First-principles data

Mg₂Al₇ in P-31m | r²SCAN | formation energy 0.03 eV/atom
Ni8Al15SiO32 in Cmm2 | r²SCAN | formation energy -2.64 eV/atom
Cd₂(SH)SBr in P2₁/m | r2SCAN+rVV10 | formation energy -0.67 eV/atom
La₂O₂Te in I4/mmm | r²SCAN | formation energy -3.30 eV/atom
Ba₂FeTaO₆ in P4/mmm | r2SCAN+U | formation energy -2.98 eV/atom
Zr₈Nb₈SnSb₇ in P4mm | r²SCAN | formation energy -0.61 eV/atom
YRhMoO₆ in Pna2₁ | r²SCAN | formation energy -2.32 eV/atom
Na₂Y₂Cu(BO₃)₃ in Ima2 | r²SCAN | formation energy -2.70 eV/atom
Ba2InBi2F in P42/mcm | r2SCAN+rVV10 | formation energy -1.64 eV/atom
TiNb₆Se₁₃ in Pm | r2SCAN+rVV10 | formation energy -1.03 eV/atom
SrGe(BO3)2 in R-3 | r2SCAN+rVV10 | formation energy -2.64 eV/atom
ZrP2 in P4/nmm | r²SCAN | formation energy -1.05 eV/atom
zircon-type TaBO₄ | r2SCANh | formation energy -2.95 eV/atom
Zr3GeO7 in C2/c | r2SCANh | formation energy -3.30 eV/atom
GeOsSe in P2₁/c | r2SCAN+rVV10 | formation energy -0.16 eV/atom
Nb₁₂InSi₄C₆Bi in P-6 | r²SCAN | formation energy -0.51 eV/atom
Tl₃Ga₃SiSe₈ in P-42c | r2SCAN+rVV10 | formation energy -0.65 eV/atom
Cd3Al2F12 in Ia-3d | r2SCAN+rVV10 | formation energy -3.11 eV/atom
Mn₄Po₃Se in I-42m | r²SCAN | formation energy -0.45 eV/atom
Mg2Nb3N5 in C2/m | r²SCAN | formation energy -1.26 eV/atom
Re₃RuC₂ in Pmn2₁ | r²SCAN | formation energy 0.01 eV/atom
Ba₇Ca₈SnO₁₆ in Pmc2₁ | r2SCAN0 | formation energy -2.81 eV/atom
Sc₂Te₂Se in Fddd | r²SCAN | formation energy -1.61 eV/atom
ScGe₂ in Cmcm | r²SCAN | formation energy -0.57 eV/atom